| crystal | symmetry | case | theory | remark | static permittivity | experimental value |
|---|---|---|---|---|---|---|
| Ga2InO6Y | P-3m1, No. 164 | - | DFT (PBEsol) | - | 15.6 | - |
| GeMgO6Sc2 | P2_1/c, No. 14 | pressurized to 10 GPa | r2SCAN meta-GGA | - | 17.6 | - |
| HfO2 | P42/nmc | - | DFT (PBEsol) | doubtful | 61.4 | HfO2 (phase not stated): static permittivity 25 (bulk value) |
| Al2GaN4Sc | P-42m, No. 111 | - | DFT (PBEsol) | - | 10.4 | - |
| rutile-type O2Zr | P4_2/mnm, No. 136 | - | DFT (PBEsol) | - | 35.5 | O2Zr (phase not stated): static permittivity 25 (approximate value) |
| BaFLiTe | P4/nmm, No. 129 | - | DFT-LDA | - | 10.6 | - |
| AlGaN2 | P4/mmm, No. 123 | - | DFT (PBEsol) | - | 30.4 | - |
| CsO | Immm, No. 71 | uniaxially strained by +1% along [001] | DFT (PBEsol) | - | 7.7 | - |
| IRb | P6_3/mmc, No. 194 | under a pressure of 1 GPa, initially wurtzite-type | DFT (PBE) | - | 3.7 | IRb (Fm-3m) at ambient pressure: static permittivity 5 (at 2 MHz) |
| zinc-blende AlP | - | - | DFT (PBE) | - | 10.4 | static permittivity 9.8 (300 K) |
| C2K2Pd | P-3m1, No. 164 | - | DFT (PBEsol) | - | 11.0 | - |
| C4SiSn3 | P-43m, No. 215 | +1.6% biaxial strain in (001), no Poisson relaxation | DFT-LDA | - | 13.3 | - |
| SeZn | F-43m, No. 216 | at the lattice parameters of ZnS | DFT (PBEsol) | - | 8.8 | unstrained SeZn (cubic, F-43m): static permittivity 9.1 (300 K) |
| ClCs | Pm-3m, No. 221 | (110) in-plane biaxial strain of -4.5% | DFT (PBE) | - | 9.1 | unstrained ClCs (Pm-3m): static permittivity 7.2 (table mostly at 300 K) |